First-principles data

## reduced-density amorphous InGaZnO4 (ρ = 4.75 g cm⁻³), H atom (neighbours Ga at 1.56 Å (which has 3 O); nearest O at 2.65 and 2.73 Å) at interstitial H (charge -1; as H on metal; nearest metals Ga at 1.6 Å, Zn at 2.4 Å, Ga at 3.3 Å, Zn at 3.4 Å and Zn at 3.5 Å)
HSE06 on r²SCAN geometries results
remark: such values missed their lab check, which had only other elements; a learned potential made the glass; usually not the lowest form at this charge
quadrupole coupling C_Q of ²H: 0.069 MHz
field-gradient asymmetry η: 0.10